DFT results

At the DFT (PBE) level, Cs$_2$CaPdCl$_6$ in I4/mmm shows a ΔE$_f$ of -1.7 eV atom⁻¹. According to DFT (r2SCAN), Cs$_2$TlSbI$_6$ in R$\bar{3}$ has a ΔE$_f$ of -1.0 eV atom⁻¹. According to r2SCAN+rVV10, La$_4$BiO$_4$I in P4/mmm has a ΔE$_f$ of -3.1 eV atom⁻¹. At the DFT (PBE) level, FeCoIr in I4mm shows a ΔE$_f$ of 0.0 eV atom⁻¹. According to r2SCAN+rVV10, Be4C4HfSc in #164 has a ΔE$_f$ of -0.5 eV atom⁻¹. According to r2SCAN+rVV10, Tl$_2$TiBr$_6$ in P4/mnc has a ΔE$_f$ of -1.2 eV atom⁻¹. At the r2SCAN+rVV10 level, TcBr$_3$ in Pmmn shows a ΔE$_f$ of -0.5 eV atom⁻¹. According to DFT (r2SCAN), BaInGeH in P3m1 has a ΔE$_f$ of -0.6 eV atom⁻¹.